[HISS] C vacancy near the interface of SiO2 on 4H-SiC(1-100), 5.6 Å into the 4H-SiC from interface 1, at a site bonded to 4 Si (remark: one site in one model; a metastable level in HSE06; not converged with the cell's size; an unsure charge correction; the same calculation in HSE06 missed its lab check): 0/-2 CTL referenced to the 4H-SiC VBM = 2.79 eV, -1/-2 CTL referenced to the 4H-SiC VBM = 2.54 eV, -2/-3 CTL referenced to the 4H-SiC VBM = 2.82 eV